DFT results

Q: What does DFT-PBEsol give for BaAg2O2 (I41/amd) (+0.5% biaxial strain in the (110) plane)?
A: The perpendicular strain ε⊥ along the (110) normal is -0.707 %.

Task: estimate the DFT-PBEsol result for alpha-cristobalite GeO2 (P4_12_12) (+1.6% (110) biaxial strain).
Answer: perpendicular strain ε⊥ along the (110) normal -0.956 %

Task: estimate the DFT-PBEsol result for GeHfO8Si2 (I-4m2) (+1% (110) biaxial strain).
Answer: perpendicular strain ε⊥ along the (110) normal -1.128 %

Q: What does DFT-PBE give for C2Cd2Co3Ni3 (P4mm) (+0.5% (110) biaxial strain)?
A: The perpendicular strain ε⊥ along the (110) normal is -0.471 %.

Task: estimate the DFT-PBE result for Al2Ga3InN6 (P-4m2) (-0.75% (110) biaxial strain).
Answer: perpendicular strain ε⊥ along the (110) normal 0.786 %

Task: estimate the DFT-PBEsol result for La2PbS4 (I-42d) (-2.4% (110) biaxial strain).
Answer: perpendicular strain ε⊥ along the (110) normal 2.823 %

Task: estimate the DFT-PBE result for B2CLuNi2 (I4/mmm) (+0.5% (110) biaxial strain).
Answer: perpendicular strain ε⊥ along the (110) normal -0.296 %

Task: estimate the DFT-PBEsol result for Pb2HfNbO6 (P4/mmm) (+1.2% biaxial strain in the (110) plane).
Answer: perpendicular strain ε⊥ along the (110) normal -0.739 %

Q: What does DFT-r2SCAN give for IrO4Ru (P-42_1m) (-1.5% (110) biaxial strain)?
A: The perpendicular strain ε⊥ along the (110) normal is 0.791 %.

Task: estimate the DFT-r2SCAN result for ordered AlP0.25Sb0.25As0.5 (I-4) (+0.8% (110) biaxial strain).
Answer: perpendicular strain ε⊥ along the (110) normal -0.458 %

Q: What does DFT-r2SCAN give for BaSr2Ge3O9 (P4/mmm) (+4.5% biaxial strain in the (110) plane)?
A: The perpendicular strain ε⊥ along the (110) normal is -1.749 %.

Q: What does DFT-PBEsol give for SrTiO3 (P4/mbm) (+1.6% biaxial strain in the (110) plane)?
A: The perpendicular strain ε⊥ along the (110) normal is -0.900 %.

Q: What does DFT-PBEsol give for NiRu5Ti4 (P4/mmm) (-0.5% (110) biaxial strain)?
A: The perpendicular strain ε⊥ along the (110) normal is 0.410 %.

Q: What does DFT-PBEsol give for GdLaAg4Sn4 (P4mm) (+2% biaxial strain in the (110) plane)?
A: The perpendicular strain ε⊥ along the (110) normal is -1.696 %.

Task: estimate the DFT-r2SCAN result for ordered BaZr0.5Ti0.5O3 (P4/mmm) (+2% (110) biaxial strain).
Answer: perpendicular strain ε⊥ along the (110) normal -1.151 %

Task: estimate the DFT-PBE result for CoMnO6Sr2 (P4/mmm) (-0.5% (110) biaxial strain).
Answer: perpendicular strain ε⊥ along the (110) normal 0.316 %

Q: What does DFT-PBE give for In3SbP2 (I-4m2) (-1.5% biaxial strain in the (110) plane)?
A: The perpendicular strain ε⊥ along the (110) normal is 1.583 %.

Task: estimate the DFT-PBEsol result for ordered Fe2Sb0.5As0.5 (P4mm) (-1.2% (110) biaxial strain).
Answer: perpendicular strain ε⊥ along the (110) normal 1.233 %

Q: What does DFT-PBEsol give for CN2Nb2Zr (I4/mmm) (+1.5% (110) biaxial strain)?
A: The perpendicular strain ε⊥ along the (110) normal is -0.583 %.

Task: estimate the DFT-PBEsol result for Nd2NiO4 (I4/mmm) (+1% (110) biaxial strain).
Answer: perpendicular strain ε⊥ along the (110) normal -0.589 %

Task: estimate the DFT-PBE result for AlW2 (P4_2/mnm) (+1% (110) biaxial strain).
Answer: perpendicular strain ε⊥ along the (110) normal -0.704 %

Task: estimate the DFT-PBE result for Ruddlesden-Popper Sr2TiO4 (I4/mmm) (-1% biaxial strain in the (110) plane).
Answer: perpendicular strain ε⊥ along the (110) normal 0.666 %

Q: What does DFT-r2SCAN give for PbTi2SnO6 (P4mm) (-1.5% biaxial strain in the (110) plane)?
A: The perpendicular strain ε⊥ along the (110) normal is 1.169 %.

Q: What does DFT-r2SCAN give for BaNb3O9Sr2 (P4/mmm) (+0.8% (110) biaxial strain)?
A: The perpendicular strain ε⊥ along the (110) normal is -0.672 %.